## a-InZnO (In:Zn = 5:1), O atom (bonded to 3 In and 1 Zn; 3.20 Å from the defect) at interstitial H (charge +1; as a hydroxyl; nearest metals Zn at 2.2 Å, In at 2.5 Å, In at 2.5 Å, Zn at 2.7 Å and In at 2.8 Å)
r2SCAN results
remark: such values missed their lab check; a learned potential made the glass
¹⁷O quadrupolar coupling constant C_Q: -1.73 MHz
quadrupolar asymmetry parameter η_Q: 0.68